Computed values

crystal, case, method, remark, result
gas-phase dissociation FeCpMe(CO)2 → FeMe(CO)2 + Cp, -, r²SCAN-D4//ωB97X-D3(BJ), not checked against measurements; the double hybrid and the other functionals disagree; a ground state's spin is unsure, bond dissociation energy at 0 K 3.97 eV
NaCl-type MgO–CaO superlattice with (111) orientation, "alternating slabs of 2 and 2 cation planes, no applied stress, R-3m, pseudocubic basis (a ≤ b ≤ c), constant-strain value for one domain at 0 K", LDA, "not checked against measurements; r2SCAN+rVV10 misses the rise in permittivity seen in real (Be,Mg)O films", permittivity between fields of ±1 MV/cm (normal to the layers) 12.9; polarization induced by 1 MV/cm (normal to the layers) 1.06 μC/cm²; energy density stored at 1 MV/cm (normal to the layers) 0.53 J/cm³